First-principles data

Calculations on ordered Cd0.6Zn0.2Hg0.2Se0.8Te0.2 in Cm with HSEsol (remark: doubtful: it includes the strain energy of another functional's geometry) yield an energy of mixing ΔE_mix (reference states: Cd3Hg2Se4Te and Cd3Zn2Se4Te, both in space group Cm) of 4.876 meV per atom.